Calculated properties

Within r2SCAN meta-GGA, a (11-22)-oriented 14H-silicon carbide surface (P3m1) (remark: may be polar) is found to have an E_surf of 3.27 J m-2. Measurements on SiC (hexagonal, P63mc) find a mean surface energy of 3 J/m².
Within HSE06 hybrid DFT, LaCuTeS (P21/c) is found to have a calculated Eg of 1.06 eV.
Within r2SCAN+U, Mn2FeO5 (P21/m) is found to have a shear modulus μ of 71 GPa and a modulus of elasticity in tension of 186 GPa.
Sc2TiO5 (Cmcm) was studied in the Bethe-Salpeter equation (on r2SCAN's bands), where its BSE-calculated electron–hole binding energy of the lowest-lying spin-singlet exciton equals 1.104 eV, its energy separation from S1 to the first bright excitonic state equals 27 meV, its energy of the first non-dark singlet exciton relative to the lowest singlet equals 27 meV, its total oscillator strength f_tot of the first bright exciton equals 0.13 per nm³, its polarization-maximized oscillator strength of the lowest bright excitonic transition equals 0.4 per nm³ and its singlet–triplet energy gap ΔEST equals 88.3 meV.
Within r2SCAN meta-GGA, ordered Ta0.75Nb0.25C (Cmmm) is found to have a net magnetic moment μ of 0.00 Bohr magnetons per atom.
Within r2SCAN meta-GGA, a (110)-oriented Zr4Cu3 surface (I4/mmm) is found to have a work function of 3.95 eV.
Ca4SbBr5 (Cmmm) was studied in r2SCAN+rVV10, where its shear modulus μ equals 15 GPa and its modulus of elasticity in tension equals 38 GPa.
Zr2CAs (P63/mmc) was studied in r2SCAN+rVV10, where its net magnetic moment μ equals 0.00 Bohr magnetons per atom.